HSE06 predicts that a Ti8ZnSb2(110) slab in C2/m (film thickness 7.8 Å) (remark: doubtful: it includes the strain energy of another functional's geometry) has a surface energy of 1.81 J/m2. PET-OMAD-S (machine-learned potential) gives a Ca2ScPd3(110) slab in P4/mmm (film thickness 9.5 Å) a surface energy of 0.81 J/m2. HSE06 gives a Sc6RuCo(100) slab in I4/mmm (film thickness 6.7 Å) (remark: doubtful: it includes the strain energy of another functional's geometry) a surface energy of 1.46 J/m2. r²SCAN+D3(BJ)-ATM predicts that an AgIn2AsSe2(100) slab in I-4m2 (film thickness 6.4 Å) has a surface energy of 0.61 J/m2. HSEsol gives a ZnSeF(100) slab in C2 (film thickness 10.2 Å) (remark: doubtful: it includes the strain energy of another functional's geometry) a surface energy of 0.34 J/m2. HSE06 gives a PtSi2(010) slab in Pnnm (film thickness 12.0 Å) (remark: doubtful: it includes the strain energy of another functional's geometry) a surface energy of 1.48 J/m2. LDA gives the (100) surface of Au8InSn2 in C2/m (14.7 Å film) (remark: doubtful: it includes the strain energy of another functional's geometry) a surface energy of 0.99 J/m2. PBEsol gives a MnP-type RhGe(001) slab (film thickness 12.9 Å) a surface energy of 1.80 J/m2. PET-OMat-S (machine-learned potential) predicts that a BaYIn2(110) slab in P4/mmm (film thickness 11.0 Å) has a surface energy of 0.48 J/m2. r²SCAN predicts that the (110) surface of ScPdNiGa in F-43m (8.7 Å film) has a surface energy of 1.33 J/m2. PBEsol gives a SrNiF6(11-20) slab in R-3m (film thickness 10.7 Å) a surface energy of 0.19 J/m2. PBEsol predicts that a Zr2PdAl3(10-10) slab in P63/mmc (film thickness 4.6 Å) has a surface energy of 1.89 J/m2.